Computed values

compound & case & method & remark & result \\
\hline
Al(CH$_3$CH(CH$_2$)CH$_3$)2F* → Al(CH$_3$CH(CH$_2$)CH$_3$)2* + F* on the Al/Rh-terminated RhAl(110) surface & - & optB88-vdW//rev-vdW-DF2 & this method puts whole depositions too far uphill & energy of reaction with all species adsorbed separately 0.61 eV \\
amorphous Si3N4 with 4.3 NH2 and 4.3 NH per nm², carrying the product of N-H* + Ru(C6H6)(chd) → N-Ru(C6H6)(chd·H)* & H2 adsorbed, 1.16 nm² cell & transition-state theory on ωB97M-V//r²SCAN+rVV10 & not checked against measurements; one patch of a glass that a learned potential made; the precursor's own reaction is doubtful; the slab has a lower form & Arrhenius parameter E$_a$ of molecular desorption at 250 °C 0.04 eV; lg(k$_{des}$/s⁻¹), molecular desorption, T = 150 °C 12.5; lg(k$_{des}$/s⁻¹), molecular desorption, T = 250 °C 12.6; lg(k$_{des}$/s⁻¹), molecular desorption, T = 350 °C 12.7; lg(k$_{des}$/s⁻¹), molecular desorption, T = 450 °C 12.7 \\
H$_3$O⁺-mediated Si–N hydrolysis in the SiN_x cluster model Si(NH$_2$)$_3$-NHSiF$_3$ in aqueous acid & 3 further explicit waters, etchant at 1 mol/L, associative path & B3LYP-D4/C-PCM & this method missed its lab check; probably overstates the barrier, as another protonated group would leave first; ωB97M-V's Si-N barriers are far below those from measured etch rates & ΔG(lower → upper point) at T = 25 °C using the barrier-determining pair from ωB97M-V 100.1 kJ/mol \\
a Si dangling bond (backed by three Si) near the interface of SiO2 on Si(001) under 1.5% biaxial compression & 0.9 Å into the Si from interface 2 & HISS & one site in one model; one charge is only metastable; the same calculation in HSE06 failed its lab check & trap energy E$_T$ − E$_V$ for the +1/0 transition, referenced to the Si valence band -0.13 eV \\
the gas-phase reaction [GaI3]2 → 2 GaI3 & - & ωB97M(2)//PBE0-D3(BJ) & - & enthalpy of dissociation at 298 K 74.1 kJ/mol \\
gas-phase reaction Zr(tBu)Cl3 → ZrCl3 + tBu & - & ωB97M(2)//PBE0-D3(BJ) & not checked against measurements & BDE_298 258.5 kJ/mol \\
interstitial Mo in amorphous Si$_4$O$_5$N$_2$ & Fermi level at mid-gap & DD-PBE0 on r²SCAN geometries & not checked against measurements; a learned potential made the glass; no lower charge was tried & thermodynamically stable charge state 0.00 e \\
RuI$_3$ adsorbate on Ru/Si-terminated RuSi(110) in the CsCl structure & - & optB88-vdW//rev-vdW-DF2 & the same calculation in rev-vdW-DF2 missed its lab check & adsorption energy, with more negative values meaning stronger binding -5.23 eV; formation energy relative to Ru(s), HI(g) and H$_2$(g) -3.82 eV \\